DFT results

TlVCl3 (space group Pnma) / r2SCAN+U+rVV10 / maximum on-site magnetic moment 2.42 Bohr magnetons / saturation magnetisation μ_0M_s 0.00 T / min(E_non-FM) − E_FM -110 meV per magnetic atom
NaTlS2 (space group I-42d) / r2SCAN / net magnetic moment μ 0.00 μ_B/atom
farringtonite Mg3(PO4)2 (space group P21/c) / r2SCAN+rVV10 / volumetric mass density 2.79 g/cm³ / ΔE vs. competing phases 9 meV atom⁻¹ / cohesive energy 5.61 eV atom⁻¹; vs experiment: density 2.76 g/cm³ (farringtonite, calculated from X-ray cell)
LiNiMn2O6 (space group C2/m) / r2SCAN / maximum on-site magnetic moment 2.47 Bohr magnetons / saturation magnetisation μ_0M_s 0.00 T
NaFeO2 (space group P41212) / r2SCAN / formation energy -1.79 eV atom⁻¹; vs experiment: NaFeO2 (phase not stated): formation enthalpy -706.1 kJ/mol (298.15 K)
LiLu2NbO6 (space group P21/c) / HSE06 / atomic volume 11.7 Å³/atom
KBr (potassium bromide) (space group Pm-3m) / r2SCAN / ε_elec from r2SCAN 2.77; vs experiment: KBr (Fm-3m): electronic permittivity 2.3 (square of refractive index)
Mg2CrN3 (space group Cmc21) / r2SCAN / atomic volume 11.7 Å³/atom
LiScTiO4 (space group C2) / r2SCANh / atomic volume 10.8 Å³/atom
KBiFe2O5 (space group Cmc21) / r2SCAN+rVV10 / formation energy -1.65 eV atom⁻¹
CrV2O4(O2) (space group Pc) / r2SCAN+U / maximum on-site magnetic moment 2.34 Bohr magnetons / saturation magnetisation μ_0M_s 0.00 T / min(E_non-FM) − E_FM -14 meV per magnetic atom
CsCrSnS4 (space group Pm) / r2SCAN+rVV10 / computed energy gap 1.43 eV